DFT (PBEsol) run on CuZn2O3 (space group I4/mmm, No. 139) finished: spin polarisation near the Fermi level = -14.83 %